In2AlGaO6 [R3] by PBEsol => cell length a 5.236 angstrom, length of lattice vector c 13.76 angstrom, density ρ 6.440 g/cm³, mean NN distance 1.977 angstrom
ScGe2SbS5 [P3m1] by rev-vdW-DF2 => cell length a 3.808 angstrom, length of lattice vector c 15.31 angstrom, density ρ 4.079 g/cm³, mean NN distance 2.628 angstrom, minimum distance from S to its nearest neighbors 2.511 angstrom, maximum distance from S to its first-shell neighbors 2.929 angstrom
CuBSe2 [Cm], P = 5 GPa by PBEsol => cell length a 7.876 angstrom, unit-cell edge length b 3.226 angstrom, length of lattice vector c 5.990 angstrom, density ρ 5.874 g/cm³, mean NN distance 2.000 angstrom, average distance from the Cu site to its 7 nearest neighbors 2.567 angstrom
EuOs4Sb12 [Im-3] by PBE+U => cell length a 9.439 angstrom [experiment: a = 9.319 Å (filled skutterudite)]
Hf3SnSe8 [P-3m1], +0.8% biaxial strain in the (0001) plane by PBE+D3(BJ) => cell length a 7.596 angstrom, length of lattice vector c 6.027 angstrom, density ρ 7.090 g/cm³, mean NN distance 2.685 angstrom, minimum distance from Se to its nearest neighbors 2.678 angstrom, maximum distance from Se to its first-shell neighbors 2.740 angstrom
CaGaN [P4/nmm] by PBEsol => cell length a 3.539 angstrom, length of lattice vector c 7.466 angstrom, density ρ 4.398 g/cm³, mean NN distance 2.027 angstrom, minimum distance from N to its nearest neighbors 1.845 angstrom, maximum distance from N to its first-shell neighbors 1.845 angstrom [experiment: a = 3.57, c = 7.558 Å (Z phase, filled θ-CuTi type); CaGaN (phase not stated): density 4.268 g/cm³ (tetragonal, X-ray density)]
CrGaF5 [Immm], +4.5% isotropic strain within the (010) plane by PBEsol => cell length a 3.917 angstrom, unit-cell edge length b 6.129 angstrom, length of lattice vector c 7.987 angstrom, density ρ 3.754 g/cm³, mean NN distance 1.934 angstrom, minimum distance from Ga to its nearest neighbors 1.865 angstrom
HfNbGe2O8 [P-4m2] by PBE => cell length a 3.489 angstrom, length of lattice vector c 10.78 angstrom, density ρ 6.894 g/cm³, mean NN distance 1.955 angstrom, minimum distance from Hf to its nearest neighbors 1.996 angstrom, maximum distance from Hf to its first-shell neighbors 1.996 angstrom
TiNbC [P3m1], -0.5% isotropic strain within the (0001) plane by PBE => cell length a 3.071 angstrom, length of lattice vector c 4.953 angstrom, density ρ 6.269 g/cm³, mean NN distance 2.148 angstrom, minimum distance from C to its nearest neighbors 2.131 angstrom, maximum distance from C to its first-shell neighbors 2.183 angstrom
layered perovskite Sr2MoO4, P = 2 GPa by PBEsol => cell length a 3.864 angstrom, length of lattice vector c 12.78 angstrom, density ρ 5.834 g/cm³, mean NN distance 2.110 angstrom, minimum distance from O to its nearest neighbors 1.932 angstrom, maximum distance from O to its first-shell neighbors 2.093 angstrom [experiment: Sr2MoO4 (K2MgF4 type, I4/mmm) at ambient pressure: a = 3.92, c = 12.84 Å]
rock-salt NaF [Fm-3m] by r2SCAN => cell length a 4.582 angstrom, density ρ 2.899 g/cm³, mean NN distance 2.291 angstrom [experiment: a = 4.614 Å (halite type), density 2.79 g/cm³ (cubic, single crystal, 298 K)]
NbWIr6 [P-6m2], -1% axial strain in the [0001] direction by PBEsol => cell length a 5.516 angstrom, length of lattice vector c 4.358 angstrom, density ρ 20.68 g/cm³, mean NN distance 2.695 angstrom, minimum distance from Ir to its nearest neighbors 2.691 angstrom, maximum distance from Ir to its first-shell neighbors 2.804 angstrom